First-principles data

Within r2SCAN, Sn2Pt2Sr (P4/nmm) is found to have a plasma frequency of 4.76 eV, a Fermi-surface rms average of v_F of 6.97 ×10⁵ m/s, a λ × ρ_0 of 15.5 ×10⁻¹⁶ Ω m², an ω_p,min of 3.01 eV, a highest plasma frequency ω_p in any direction of 5.42 eV and a product of bulk resistivity and mean free path (ρ_0λ) along the optimal axis of 11.6 ×10⁻¹⁶ Ω m².

Within r2SCAN+rVV10, C12H10CuN4O4 (P21/c) is found to have a μ_Cu of 0.65 μB.

Fe4MnCuO8 (F-43m) was studied in HSE06, where its highest Fe on-site moment magnitude within atom-centered spheres equals 4.04 μB, its highest Mn on-site moment magnitude within atom-centered spheres equals 3.95 μB, its highest Cu on-site moment magnitude within atom-centered spheres equals 0.75 μB and its highest O on-site moment magnitude within atom-centered spheres equals 0.27 μB.

K5LiGe2O7 (P21/c) was studied in r2SCAN, where its electron density-of-states effective mass equals 0.46 m_0, its effective DOS N_c (T = 300 K) equals 8e+18 cm^-3, its energy difference between the first and second conduction bands equals 0.57 eV, its hole effective mass m_h* equals 20 m_0, its m*_DOS,h equals 12 m_0 and its VB effective density of states at 300 K equals 1.1e+21 cm^-3.